Calculated properties

crystal & space group & system & functional & remark & result \\
\hline
CdAt2 & I-42d & - & mTASK & - & calculated smallest direct gap 3.359 eV \\
Zn2HgP6F6 & C2/m & - & vdW-DF-C09 & - & energy of formation -1.28 eV/atom \\
MnP-type ruthenium monophosphide & - & - & LAK & doubtful: it includes the strain energy of another functional's geometry & energy of formation -0.58 eV/atom \\
barium antimonide (BaSb3) & P2_1/c & ε_biax = -3.6% in the (001) plane, all other strains zero & r²SCAN & - & calculated smallest direct gap 0.745 eV \\